InAl₃P₂Sb₂ in P3m1, No. 156 by SevenNet-l3i5 (machine-learned potential) => atomic volume 26.7 Å³/atom
Ca₃Ir₂Si₄ in C2/m, No. 12, neutral Ir_Si (next to 3 Ir), 27-atom cell by PBEsol => N(E) within ~0.4 eV of E_F 0.473 states/eV per atom
ZrUS₂Se₂ in Pmn2₁, No. 31 by mBEEF (remark: doubtful: it includes the strain energy of another functional's geometry) => excess enthalpy over a mechanical mixture of Pnma USSe and Pnma ZrSSe 40.56 meV per atom
Mg3N2 in Ia-3, Sn substituting for Mg, 1 in 24 by optB88-vdW (remark: doubtful: it includes the strain energy of another functional's geometry) => substitution energy E_sub 3.62 eV
YCuP in P6₃/mmc, No. 194, neutral Yᵢ, 24-atom cell, from the pure elements by HSE06 (remark: doubtful: it includes the strain energy of another functional's geometry) => ΔE_f 4.91 eV
BaScAu in P4/nmm, No. 129, (101) surface, 12.1 Å film by HSE03+SOC => computed energy gap 0.00 eV
TiBi₂ in I4/mcm, No. 140, (101) surface, 4.5 Å film by r2SCAN+rVV10 => N(E) within ~0.2 eV of E_F 0.635 states/eV per atom
Co₂Al₃Si in Fd3̄m, No. 227, neutral Al_Si, 24-atom cell by mBEEF => N(E) within ~0.4 eV of E_F 0.274 states/eV per atom
potassium octahydrotriborate (KB₃H₈) in Cmcm, No. 63, Ga_B (4-fold site), 1 in 12 by r2SCAN => length of lattice vector b 8.188 Å, length of lattice vector c 7.939 Å, relative change in volume per atom 6.499 %
zircon-type ytterbium orthovanadate, (100) surface, 10.5 Å film by PBEsol (remark: 4f levels left out) => ionization potential (IP) 7.39 eV
TiHg, film with its surfaces parallel to the (101) planes, about 14 Å thick, with Ag for the outermost Hg by HSE12 => computed energy gap 0.00 eV
LiLuTe₂ in R3̄m, No. 166, (112̄0) surface, 10.5 Å film by r2SCAN => ionization potential (IP) 4.94 eV
BaIr₂Sn₂ in P4/nmm, No. 129, (100) surface, 9.1 Å film by rev-vdW-DF2 => N(E) within ~0.2 eV of E_F 0.603 states/eV per atom
IrRh₂Pt in P4/mmm, No. 123, Au_Rh, 1 in 16 by PBEsol => substitution energy E_sub 0.94 eV
FePt₄Pd, film with its surfaces parallel to the (101) planes, about 11 Å thick, with Co for the outermost Pt by r2SCAN => magnetization M 1.13 Bohr magnetons per atom
InAl₂BP₄ in Pm, No. 6, neutral In_B, 32-atom cell, from the pure elements by PET-OMat-S (machine-learned potential) => ΔE_f -1.39 eV